Simulation summary

## 4H-SiC, pair made of Si-site B and Si-site Mg (B(Si)–Mg(Si)), 4H polytype, charge -2, spin 1/2, on the quasi-cubic site of Si and the quasi-cubic site of Si, about C1 symmetry, nucleus: Si with 4 C at 1.87 to 1.91 Å, 1.88 Å from the atom with the most spin
r2SCAN on HSE06 geometries results
remark: the isotropic part lacks core polarization
isotropic ²⁹Si hyperfine coupling a: 28.6 MHz
axial ²⁹Si hyperfine coupling b (A∥ = a + 2b): 0.97 MHz

## Si, pair made of substitutional Pt and substitutional S (Pt(Si)–S(Si)), charge -1, spin 1/2, about Cs symmetry, nucleus: Si with 1 Pt at 2.35 Å and 3 Si at 2.35 to 2.37 Å, 2.35 Å from the atom with the most spin, mean of 2 alike
HSE results
remark: this charge is never the stable one; the isotropic part lacks core polarization
isotropic ²⁹Si hyperfine coupling a: -133 MHz
axial ²⁹Si hyperfine coupling b (A∥ = a + 2b): -14.3 MHz